compound, system, theory, remark, result
"Si(100)(2×1) with 0.5 ML NH2 and 0.5 ML H paired on each dimer, with NH2 confined to one side of the row", "surface N atom (bonded to 2 H and Si, and to B of the adsorbate; level with the adsorbate-free surface's top heavy atom) beside intact adsorbed BF3, coverage 0.85 per nm²", HSE06 ΔSCF on r²SCAN+rVV10 geometries, "its lab check passed, but had no case like this", "N 1s BE (vs. E_vac of the adsorbate-free surface, one-point calibration to experiment) 404.45 eV"
(10-10) LaCl3, "ligand transfer Cl* + HCOOH → HCOO* + HCl, which hands HCOO to a top La atom (originally bonded to 8 Cl), 1.96 nm² cell", HSE06-D3(BJ)//r²SCAN+rVV10, r2SCAN+rVV10 missed its lab check on barriers, Ea from the adsorbed state 1.40 eV; transition state energy with respect to the separated reactants 0.32 eV; reverse activation energy from the adsorbed products 0.86 eV
dissociation of surface-bound cyclo[C(CHCH2)CHCHCHCH] into cyclo[C(CHCH)CHCHCHCH]* and H* on Ni2Al3(10-11) terminated by Al, -, RPBE//rev-vdW-DF2, -, "intrinsic activation energy of the surface step, from the adsorbed reactant 1.87 eV"
transition state of the gas-phase ligand exchange Rh(Me-amd)(CO)2 + GeH4 → RhH(CO)2 + GeH3N(C(CH3)(NCH3))(CH3), "singlet path; Me-amd: N,N'-dimethylacetamidinate", ωB97X-D3(BJ), -, imaginary frequency magnitude 37 cm⁻¹; bond length d_Rh–Ge of the additional bond between the two reacting species 2.80 Å; Mayer bond order of the extra rhodium–germanium bond connecting the two reactant fragments 0.26; Hirshfeld fragment charge (first reactant) -0.03 e
monoclinic HfO2(010) between TiN(001) electrodes with 7.5 more O per nm², "O atom (bonded to 1 H at 1.01 Å, 1 Ti at 2.05 Å and 2 Hf at 2.33 to 2.34 Å; bonded to the added H; 2.2 Å into the monoclinic HfO2(010) from the electrode's outer plane) at H on O's site (2.0 Å into the monoclinic HfO2(010) from the electrode's outer plane) in a stack", PBEsol ΔSCF on r²SCAN geometries, atoms' shifts narrowly missed their lab check; one small model of the interface; includes a wider rearrangement of the stack; atoms move off their sites, "O 1s BE shift vs. the same atom without the defect 1.34 eV; contribution of initial-state effects to the oxygen 1s XPS shift compared with the same atom without the defect 0.61 eV; O 1s ΔBE, final-state part (with defect minus without, same atom) 0.73 eV"
rutile germanium dioxide, "Co on the Ge site, charge -2, spin 3/2, about D2h symmetry, nucleus: Ge with 6 O at 1.81 to 1.93 Å, 2.84 Å from the atom with the most spin, mean of 2 alike", DD-PBE0 on HSE06 geometries, the isotropic part lacks core polarization, isotropic hyperfine coupling A_iso of the ⁷³Ge nucleus 2.24 MHz; b(⁷³Ge) (hyperfine tensor with A∥ = a + 2b) -0.10 MHz
"hydroxylated monoclinic ZrO2(-111), with 4.5 bridging OH per nm²", "surface O atom (bonded to H and Zr, and to Zn of the adsorbate; 0.4 Å above the adsorbate-free surface's top heavy atom) beside intact adsorbed ZnEt2, coverage 0.75 per nm²", HSE06 ΔSCF on r²SCAN+rVV10 geometries, "its lab check passed, but had no case like this; a bond of the surface opens", "O 1s BE (vs. E_vac of the adsorbate-free surface, one-point calibration to experiment) 535.87 eV; O 1s relative binding energy (substrate line set to zero) 1.24 eV"
gaseous Ni(SiCl3)Cp, -, PW6B95-D3(BJ)//ωB97X-D3(BJ), a ground state's spin is unsure, E(singlet) − E(triplet) -1.2 kJ/mol